Calculated properties

Br trapped at a vacancy of Si in orthorhombic RhSi (Pnma, #62) (Br with 6 Rh and 4 Si neighbors) was studied in r2SCAN+rVV10 on rescaled r2SCAN geometries (remark: not checked against measurements; the lowest interstitial has a host atom off its site, which may take a high barrier to reach; the small cell strains the interstitial, raising its energy), where its vacancy trapping energy of interstitial bromine neglecting zero-point energy (positive when trapping is favorable) equals 5.44 eV and its Br–vacancy binding energy (relative to interstitial Br, positive for attraction, with r2SCAN ZPE correction) equals 5.44 eV. Within r2SCAN+rVV10 on rescaled r2SCAN geometries, Br trapped at a vacancy of Al in cubic PtAl2 (Fm-3m, #225) (Br with 4 Pt and 6 Al neighbors) (remark: not checked against measurements; the lowest interstitial has a host atom off its site, which may take a high barrier to reach; in the undisturbed crystal it would dissolve less, bind to vacancies much more strongly and perhaps move faster) is found to have a vacancy trapping energy of interstitial bromine neglecting zero-point energy (positive when trapping is favorable) of 1.00 eV and a Br–vacancy binding energy (relative to interstitial Br, positive for attraction, with r2SCAN ZPE correction) of 0.99 eV.